Calculated properties

Ti6Fe2Co3Ir in I4mm (-1.5% biaxial strain in the (110) plane) was studied in GGA-PBEsol, where its a equals 4.189 angstrom, its unit cell dimension c equals 17.57 angstrom, its density equals 8.277 g cm⁻³, its average nearest-neighbour interatomic distance equals 2.538 angstrom, its shortest Ir–neighbor distance in the first coordination shell equals 2.589 angstrom and its longest Ir bond length in the first coordination shell equals 2.605 angstrom. hexagonal ReMoSe4 in P-6m2 was studied in rev-vdW-DF2, where its a equals 3.306 angstrom, its unit cell dimension c equals 12.85 angstrom, its density equals 8.166 g cm⁻³ and its average nearest-neighbour interatomic distance equals 2.537 angstrom.